First-principles data

* (110)-oriented Mn2 Zn5 surface (C2/c), 8.6 Å film: r²SCAN (remark: not the ground state) specific surface energy 1.29 J/m^2
* (110)-oriented Al1 Ru4 Ti5 surface (P4/mmm), 8.7 Å film: HSEsol (remark: doubtful: it includes the strain energy of another functional's geometry) specific surface energy 2.73 J/m^2
* (112̄0)-oriented Cu1 Ge1 Sr1 surface (P6₃/mmc), 4.1 Å film: LDA (remark: doubtful: it includes the strain energy of another functional's geometry) specific surface energy 1.19 J/m^2
* (101)-oriented Ce1 Sb1 Te1 surface (P4/nmm), 7.8 Å film: SevenNet-0 (machine-learned potential) specific surface energy 0.50 J/m^2
* FeCo6Ga5 (Cmmm), (010) surface, 6.0 Å film: PET-OMat-S (machine-learned potential) specific surface energy 1.41 J/m^2
* (0001)-oriented Ca3 N3 W1 surface (P6₃/m), 5.0 Å film: PET-MAD-S 1.6 (machine-learned potential) specific surface energy 0.72 J/m^2
* TaWGe2Si2 (P4/mmm), (110) surface, 11.6 Å film: optPBE-vdW (remark: doubtful: it includes the strain energy of another functional's geometry) specific surface energy 1.96 J/m^2
* (110)-oriented In2 Ta1 Ti1 surface (P4/mmm), 6.2 Å film: SevenNet-0 (machine-learned potential) specific surface energy 1.23 J/m^2
* (110)-oriented In1 Mg2 Y3 surface (P4/mmm), 10.6 Å film: AM05 (remark: doubtful: it includes the strain energy of another functional's geometry) specific surface energy 1.14 J/m^2
* (100)-oriented Hf5 N4 surface (I4/m), 10.6 Å film: r²SCAN specific surface energy 2.27 J/m^2
* (010)-oriented Ag1 Au1 Bi1 Se3 surface (P2₁/m), 8.2 Å film: vdW-DF (remark: doubtful: it includes the strain energy of another functional's geometry) specific surface energy 0.19 J/m^2
* TiTa2Si2 (P4/mbm), (100) surface, 6.6 Å film: GGA-PBEsol specific surface energy 3.09 J/m^2